r2SCAN gives gamma-MnP4 (remark: signs depend on the cell's orientation) an electrooptic constant r33 of -1.48 pm/V, an electrooptic constant r31 of -0.84 pm/V, an electrooptic constant r53 of -0.84 pm/V, an electrooptic constant r11 of -0.63 pm/V, an electrooptic constant r23 of -0.44 pm/V and an electrooptic constant r42 of -0.36 pm/V.

r2SCAN predicts that Sc3Ni20B6 (space group #225) has a highest phonon frequency ω_max of 541 cm⁻¹, an average phonon wavenumber of 271 cm⁻¹, a θD (from mean phonon frequency) of 520 K, a largest phonon DOS gap of 130 cm⁻¹, a ZPVE of 50.4 meV/atom and an isochoric specific heat capacity (298 K) of 0.449 J g⁻¹ K⁻¹.

r2SCAN + spin-orbit coupling predicts that holes in the valence band of Hg2CdTe2Se (space group #36) (remark: The undoped crystal's own electrons and holes change the coefficient by 10 μV/K or more up to 10¹⁹ per cm³ at 300 K, up to 10²⁰ at 600 K and up to 10²⁰ at 900 K, and the second set's often at heavier doping and lower temperature too. Those values, of which some even have their sign reversed, hang on the gap, and on giving electrons and holes the same relaxation time. r2SCAN can close a real gap. HSE06 gives these bands a gap of 0.25 eV) has a thermoelectric power at 300 K and a carrier density of 1e+18 cm⁻³ of -43 uV/K, a thermoelectric power at 300 K and a carrier density of 1e+19 cm⁻³ of 172 uV/K, a thermoelectric power at 300 K and a carrier density of 1e+20 cm⁻³ of 112 uV/K and a thermoelectric power at 300 K and a carrier density of 1e+21 cm⁻³ of 31 uV/K.

HSE06 + spin-orbit coupling predicts that rhombohedral BaBiO3 has an undoped a-axis Seebeck coefficient at 600 K of -215 uV/K, an undoped a-axis Seebeck coefficient at 900 K of -145 uV/K, an intrinsic Seebeck coefficient along the c axis at 600 K of -143 uV/K and an intrinsic Seebeck coefficient along the c axis at 900 K of -96 uV/K.